DFT results

EtNH2 adsorbed on bare Rh(111), coverage 1.01 per nm², intact by r2SCAN+rVV10 => min. d(N–Rh), adsorbate N to surface Rh 2.13 Å, largest Δr(C–N) upon adsorption 0.021 Å